| Crystal | Space group | Case | Functional | Remark | Result |
|---|---|---|---|---|---|
| reaction Ti(Cp)* → Ti* + (Cp)* on Si-terminated TiSi(210) (axes b < c < a) | - | - | harmonic transition-state theory on RPBE//rev-vdW-DF2 | DFT didn't follow the whole path | log10 k_fwd (s⁻¹) at 200 °C -8.5; log10 k_fwd (s⁻¹) at 300 °C -4.7; log10 k_fwd (s⁻¹) at 400 °C -2.1; log10 of the reverse rate coefficient in s⁻¹ per surface site at 300 °C, for unit coverages of the reacting species 10.2 |
| NiAl intermetallic | Pm-3m, #221 | under equibiaxial tensile strain in the (110) plane, relaxed along the normal | r2SCAN | - | minimum acoustic tensor eigenvalue ρv² under 10% biaxial strain -0.6 GPa |
| the reaction SiH3* → SiH2* + H* on Ru(10-11) | - | - | RPBE//rev-vdW-DF2 | not checked against measurements | energy change of the surface reaction, each species adsorbed on its own -0.23 eV |
| SrAu2Si2 | I4/mmm | r2SCAN structure | r2SCAN + Boltzmann transport with a constant relaxation time | this method missed its lab check on Hall coefficients for a constant mean free path | weak-field ordinary Hall coefficient at 295 K with the magnetic field along the a axis 0.337 ×10⁻¹⁰ m³/C; low-field ordinary RH (295 K, H ∥ c) -0.606 ×10⁻¹⁰ m³/C; directionally averaged low-field Hall coefficient R0 at T = 295 K 0.023 ×10⁻¹⁰ m³/C |
| gas-phase reaction SeF → Se + F | - | - | ωB97M(2)//PBE0-D3(BJ) | - | bond dissociation enthalpy at 298 K 332.4 kJ mol⁻¹ |
| hydroxylated m-ZrO2(-111) with 4.5 bridging OH/nm² | - | butanal adsorbed, 1.33 nm² surface unit cell | transition-state theory on optB88-vdW//r2SCAN+rVV10 | not checked against measurements; includes a rearrangement of the surface | Arrhenius desorption activation energy of the intact molecule at 250 °C 1.11 eV; lg(k_des/s⁻¹), molecular desorption, T = 150 °C 4.7; lg(k_des/s⁻¹), molecular desorption, T = 250 °C 7.3; lg(k_des/s⁻¹), molecular desorption, T = 350 °C 9.0; lg(k_des/s⁻¹), molecular desorption, T = 450 °C 10.2 |
| BF3 adsorbed on bare Si(100), with buckled dimers (p(2×2)) | - | coverage 0.85 per nm², intact | RPBE-D3//r2SCAN+rVV10 | the same calculation in r2SCAN+rVV10 missed its lab check; at best metastable, as a reacted form is lower in r2SCAN+rVV10 | E_ads (negative for stable adsorption) -0.21 eV |
| NH2 adsorbed on amorphous Si2N2O with 1.7 NH2, 3.4 OH and 3.4 NH per nm² | - | associative (non-dissociative) adsorption at 0.85 nm⁻² | r2SCAN+rVV10 | one small patch, and a learned potential made the glass; the surface is metastable, as it has a lower form; a bond of the surface opens | net Bader charge of the adsorbate -0.80 e; shift in the local vacuum level above the surface upon adsorption 0.03 eV; modulus of the adsorbate's Hirshfeld-projected spin magnetic moment 0.00 μ_B |
| the reaction CH3CH2OH* → CH2CH2OH* + H* on Mo(110) precovered with 5.3 Br per nm² | - | 1.12 nm² cell | r2SCAN+rVV10//rev-vdW-DF2 | not checked against measurements; the layer rearranges into a higher form than its reference, and a lower one may exist | energy change of the surface reaction, each species adsorbed on its own -0.11 eV |
| Ga-Zn-O in the amorphous phase (Ga:Zn at. ratio 1:5) | - | O atom (of a hydroxyl; neighbours Zn at 1.93 Å (which has 4 O), Zn at 2.06 Å (4 O); H at 0.988 Å; 0.99 Å from the defect) at interstitial H (charge -1; as a hydroxyl; nearest metals Zn at 2.4 Å, Zn at 2.4 Å, Zn at 2.6 Å, Zn at 2.6 Å and Zn at 3.3 Å) | r2SCAN | such values missed their lab check; a learned potential made the glass; it may ionize in a larger cell; metals trap two of the electrons, and in HSE06 such forms are almost never as stable as charge +1; includes a lasting rearrangement of the glass | ¹⁷O quadrupolar coupling constant C_Q -4.62 MHz; EFG asymmetry parameter η 0.56 |
| extra Zn atom in ordinary-density amorphous SiO2 built by bond switching | - | charge state +2, EF at midgap, averaged over the lowest-energy site of each cell | r2SCAN | not checked against measurements; the glass is a bond-switching model | dissolution energy relative to bulk Zn 2.96 eV; E_sol (ref. free Zn atom) 1.49 eV |
| gaseous Rh(OMe)3 | - | name: trimethoxorhodium | PBE0-D3(BJ)//ωB97X-D3(BJ) | - | ΔE(singlet → triplet) excluding zero-point energy 0.33 eV |
| amorphous InGaZnO4 | - | Zn atom (with a share of the trapped electrons; neighbours O at 1.96, 2.01 and 2.12 Å; nearest metal Ga at 2.35 Å; 2.63 Å from the defect) at interstitial H (charge -1; as a hydroxyl; nearest metals Zn at 2.3 Å, Zn at 2.5 Å, Ga at 2.6 Å, Zn at 2.6 Å and Ga at 2.7 Å) | LAK ΔSCF on r2SCAN geometries | not checked against measurements; a learned potential made the glass; metals trap two of the electrons, and in HSE06 such forms are almost never as stable as charge +1; without the cell's charged background, about 0.2 eV higher per unit of positive charge | Zn 2p binding energy relative to the average for zinc in the defect-free film -0.14 eV |
| rutile cell of 8 TiO2 formula units with substitution of 1 La for Ti and 1 F for O | - | lowest in energy of the arrangements tried, relaxed to σij = 0, P1 space group, indexed on the ideal rutile cell with a ≤ b | PBEsol on r2SCAN+rVV10 geometries | not checked against measurements; the rutile cell is partly reconstructed | mean Born effective charge Z*aa of O -2.61 e; average Born effective charge of O along the b axis -2.60 e; average c-axis Born charge of oxygen -3.12 e; mean Born effective charge Z*aa of F -1.32 e; average Born effective charge of F along the b axis -1.25 e; average c-axis Born charge of fluorine -2.23 e |
| P4mm PbTiO3(001) slab between two SrO-terminated SrRuO3(001) electrodes held at the same potential | - | film: 17 cation layers, termination: TiO2, electrodes: SrRuO3 (cubic perovskite) strained to the film, model: abrupt single-domain | RPBE on r2SCAN+rVV10 geometries | the same calculation in r2SCAN+rVV10 missed its lab check; sensitive to spin; carriers spilled into the film in r2SCAN+rVV10, so barriers and fields reflect a pinned band edge, not the interface; includes any change in the interface's bonding | electron barrier change ΔΦn upon polarization switching (away from the electrode minus toward it) 1.31 eV |
| TaC | Fm-3m | in tension along [100], other stresses relaxed | RPBE | past the first instability in r2SCAN | true tensile stress at 7.5% strain 32.2 GPa; true tensile stress at 10% strain 36.5 GPa; true tensile stress at 12.5% strain 38.6 GPa; true tensile stress at 15% strain 38.8 GPa; true tensile stress at 17.5% strain 38.2 GPa; true tensile stress at 20% strain 37.0 GPa |